{"formula": "Sn-doped rutile TiO2 (1 Sn replacing Ti in 8 formula units)", "case": "(001) film at +2% biaxial strain, space group P1, the ideal rutile cell's axes a ≤ b, single domain at 0 K and fixed strain", "xc": "r2SCAN+rVV10 with PBEsol's Born charges and ε∞", "remark": "this method missed its lab check; functionals disagree on whether it's polar; the cell is polar, so this may be a frozen ferroelectric's response; r2SCAN+rVV10 missed a lab check of how strain shifts anatase's soft mode; undoped rutile TiO2 comes out much too soft", "out-of-plane induced polarization at 1 MV/cm (softer sense) [μC/cm²]": 15.27, "out-of-plane Wst at 1 MV/cm (softer field polarity) [J/cm³]": 6.30}
{"formula": "displacement of 3 H2O from [Hg(H2O)6]²⁺(aq) by C6H4N3⁻(aq) to form [Hg(C6H5N3)(OH)(H2O)2]⁺(aq)", "case": "ligand, in any protonation state: benzotriazole", "xc": "PBE0-D3(BJ)/SMD//B3LYP-D4 with no outer waters", "remark": "the same calculation in ωB97M-V/SMD missed its lab check; the method's mean absolute error on like measurements is 8.8 log units", "log K for binding at 25 °C": 20.7}